Formula	System	Functional	Remark	Highest occupied level relative to that of the polar Pca2_1 phase, aligned at the anions [eV]	CBM relative to the polar Pca21 phase's CBM, anion-aligned [eV]
t-phase Hf0.25Zr0.75O2 (space group P42/nmc) with 6.25 cation% Si	fully relaxed Zr23Hf7Si2O64 supercell, one special quasi-random structure	HSE06 on r²SCAN+rVV10 geometries	not checked against measurements; a more distorted form of the stress-free polar phase is lower	-0.09	0.14
O-deficient, Cr-doped monoclinic Hf0.5Zr0.5O2 (P21/c), 12.5% of cation sites holding Cr and 3.12% of O sites empty for charge neutrality	fully relaxed Hf14Zr14Cr4O62 supercell, one special quasi-random structure	HSE06 on r²SCAN+rVV10 geometries	not checked against measurements	0.15	0.09
non-polar orthorhombic (Pbcn) HfO2 with Mg on 6.25% of the cation sites and W on 6.25% of the cation sites	stress-free, one quasi-random Hf28Mg2W2O64 cell	HSE06 on r²SCAN+rVV10 geometries	not checked against measurements	-0.28	0.08
(Sc, V)-codoped t-ZrO2 (P42/nmc) with dopants on 3.12% and 3.12% of cation sites, respectively	fully relaxed Zr30ScVO64 supercell, one special quasi-random structure	HSE06 on r²SCAN+rVV10 geometries	not checked against measurements	-0.21	0.68
P21/c monoclinic phase of Hf0.5Zr0.5O2 with Mg dopants on 3.12% of cation sites and W co-dopants on 3.12%	fully relaxed Hf15Zr15MgWO64 supercell, one special quasi-random structure	HSE06 on r²SCAN+rVV10 geometries	not checked against measurements	0.00	-0.13
P21/c monoclinic phase of ZrO2 with Al dopants on 6.25% of cation sites and W co-dopants on 3.12%	fully relaxed Zr29Al2WO64 supercell, one special quasi-random structure	HSE06 on r²SCAN+rVV10 geometries	not checked against measurements	0.06	-0.14
antipolar orthorhombic (Pbca) HfO2 with Si on 6.25% of the cation sites and Sn on 6.25% of the cation sites	stress-free, one quasi-random Hf28Si2Sn2O64 cell	HSE06 on r²SCAN+rVV10 geometries	not checked against measurements; the polar phase is strongly distorted	0.20	-0.17
Hf0.5Zr0.5O2 in the antipolar Pbca structure, dual-substituted on the cation sublattice with 12.5% Al and 6.25% W	fully relaxed Hf13Zr13Al4W2O64 supercell, one special quasi-random structure	HSE06 on r²SCAN+rVV10 geometries	not checked against measurements	0.09	0.01
antipolar orthorhombic (Pbca) ZrO2 with Se on 3.12% of the anion sites	unstrained Zr32O62Se2 supercell	HSE06 on r²SCAN+rVV10 geometries	not checked against measurements	0.01	-0.08
monoclinic (P21/c) ZrO2 with Al on 6.25% of the cation sites and H on 3.12% of the anion sites	stress-free, one quasi-random Zr30Al2O62H2 cell	HSE06 on r²SCAN+rVV10 geometries	not checked against measurements	0.32	-0.04
Hf0.5Zr0.5O2 in the antipolar Pbca structure, dual-substituted on the cation sublattice with 3.12% Zn and 3.12% W	fully relaxed Hf15Zr15ZnWO64 supercell, one special quasi-random structure	HSE06 on r²SCAN+rVV10 geometries	not checked against measurements	0.00	-0.06
antipolar Pbca polymorph of HfO2 co-substituted with gadolinium (12.5% of metal sites) and silicon (6.25% of metal sites) and compensated by oxygen vacancies (3.12% of oxygen sites)	fully relaxed Hf26Gd4Si2O62 supercell, one special quasi-random structure	HSE06 on r²SCAN+rVV10 geometries	not checked against measurements; the polar phase is strongly distorted; 4f levels left out	-0.07	-0.07
Pbca HfO2 with 12.5% La on the cation sublattice, charge-compensating vacancies on 3.12% of O sites and plane-by-plane dopant filling of adjacent cation planes perpendicular to the polar phase's c axis	unstrained Hf28La4O62 supercell	HSE06 on r²SCAN+rVV10 geometries	not checked against measurements; the polar phase is strongly distorted	-0.04	0.19